1. Mn3PtNi2 (space group Pmma): HSE06 hybrid DFT (remark: doubtful: it includes the strain energy of another functional's geometry) E_f -0.4 eV per atom
2. Mg₆FeCoC₈ (space group P1̄): DFT (PBEsol) E_f 0.2 eV per atom
3. WTiCrC3 (space group P-6m2), P-6m2 order with 14% unlike pairs: PET-OMat-S (machine-learned potential) E_f -0.1 eV per atom
4. Hf₆CN₂ (space group P3̄1m): DFT (PBEsol) E_f -1.1 eV per atom
5. CoCuIn (space group I4mm): HSE06 hybrid DFT E_f 0.4 eV per atom
6. Y3AlO6 (space group R3): WC (remark: doubtful: it includes the strain energy of another functional's geometry) E_f -3.4 eV per atom
7. Na3TaSeTe3 (space group R3m): DFT-LDA (remark: doubtful: it includes the strain energy of another functional's geometry) E_f -0.6 eV per atom
8. FeRh₃ (space group P6₃/mmc): HSE06 hybrid DFT (remark: not the ground state; doubtful: it includes the strain energy of another functional's geometry) E_f -0.2 eV per atom
9. Ga7AlAs2Sb6 (space group Pm): DFT-LDA E_f -0.2 eV per atom
10. Pb5Se2S2Te (space group Immm): DFT-LDA (remark: doubtful: it includes the strain energy of another functional's geometry) E_f -0.5 eV per atom
11. PdCo₂PtSn₂ (space group P3m1): PET-OMat-S (machine-learned potential) E_f -0.1 eV per atom
12. HfTiFe3Sb2 (space group P1): DFT (PBEsol) E_f -0.4 eV per atom
13. Na₂IrBr₅ (space group P4/mmm): HSE06 hybrid DFT (remark: doubtful: it includes the strain energy of another functional's geometry) E_f -0.9 eV per atom
14. YSc₆InN₈ (space group C2/m): r2SCAN meta-GGA E_f -1.9 eV per atom
15. W₂ReS₆ (space group P6̄m2): r2SCAN meta-GGA (remark: doubtful: it includes the strain energy of another functional's geometry) E_f -0.7 eV per atom
16. SnPt₂SeS₂ (space group C2/m): r2SCAN meta-GGA E_f -0.5 eV per atom
17. Co₆PtGe₄ (space group P3m1): optB86b-vdW E_f -0.1 eV per atom
18. Ta2GaSi (space group P63/mmc): r2SCAN meta-GGA E_f -0.1 eV per atom
19. PtNi₂In (space group I4̄m2): WC (remark: doubtful: it includes the strain energy of another functional's geometry) E_f -0.2 eV per atom
20. Cd₂SnMgO₄ (space group Imm2): DFT-LDA (remark: doubtful: it relaxed to a cell whose proportions differ from the given one's by over 8%) E_f -1.5 eV per atom
21. ScCuP₂Se₆ (space group P3̄1c): MACE-MPA-0+D3(BJ) (machine-learned potential) E_f -0.5 eV per atom
22. Ag2AlInS2Te2 (space group C2): DFT (PBEsol) E_f -0.4 eV per atom
23. ScSb₃Se₆ (space group R3̄m), R3m order with 0% unlike pairs: rev-vdW-DF2 E_f -0.6 eV per atom
24. ordered In₀.₈Ga₀.₂P (space group I4̄): r2SCAN+SOC E_f -0.4 eV per atom
25. Au₃AgIn₃Sn₂ (space group C222₁): SevenNet-0 (machine-learned potential) E_f -0.2 eV per atom
26. Fe₅Ga₂Al (space group I4/mmm), spins ferromagnetic: DFT (PBEsol) E_f -0.2 eV per atom
27. Ca4As2BrI (space group R-3m): PET-MAD-S 1.6 (machine-learned potential) E_f -1.8 eV per atom
28. Sr2Cu6Sn (space group C2/m): HSE06 hybrid DFT E_f -0.1 eV per atom
29. Cr₂WCo₅ (space group Cmmm): SOGGA E_f 0.1 eV per atom
30. Cu₄CdHgSn₂Se₄Te₄ (space group Amm2): PET-OMat-S (machine-learned potential) E_f -0.2 eV per atom
31. ScVFe₂C (space group P4/mmm): PET-OMat-S (machine-learned potential) E_f -0.1 eV per atom
32. K3MoS4 (space group I-43m): r2SCAN meta-GGA E_f -1.2 eV per atom